Simulation summary

crystal & symmetry & system & functional & remark & result \\
\hline
Ni4PbTa & P4/nmm & (001) surface & r2SCAN & on (001), next to Pb & r2SCAN activation energy for H2S dissociation from the gas phase 1.35 eV; dissociation barrier of adsorbed H2S (r2SCAN) 1.46 eV; r2SCAN transition-state energy for H2S dissociation 1.35 eV; r2SCAN energy of H2S fragments coadsorbed on neighboring sites 1.29 eV \\
Y6GeTe5 & P-3m1 & - & r2SCAN+D4 & - & enthalpy of formation -1.51 eV per atom \\
F6LiNaRbTl & P21 & - & r2SCAN & - & bulk modulus K 37 GPa \\
FeH2Ti2 & I4/mmm & - & r2SCAN & - & enthalpy of formation -0.37 eV per atom \\
GeO4W & C2/m & - & r2SCAN+rVV10 & - & density 8.75 g/cm^3; E_coh per atom 5.98 eV per atom \\
Cd3O9PbSi2 & P21/c & - & r2SCAN & - & bulk modulus K 127 GPa \\
TlSc5O8 & C2/m & - & r2SCAN & - & enthalpy of formation -3.40 eV per atom \\
Mg15Si & P-6m2 & - & r2SCAN & - & atomic volume 21.8 A^3/atom \\
tungsten aluminum boride MAB phase & - & neutral missing Al atom & r2SCAN with the RPA's correction & - & Al vacancy formation energy with RPA correction 0.66 eV \\
BaCd2Te4Zn & I-4 & - & HSE06+D3 & - & magnetic moment 0.00 μB/atom \\
Ba2HfN2O7Ti4 & I4/mmm & - & r2SCAN & - & bulk modulus K 175 GPa \\
Hf7O16Pd & C2/c & - & HSE06 & - & calculated VBM–CBM gap 3.38 eV \\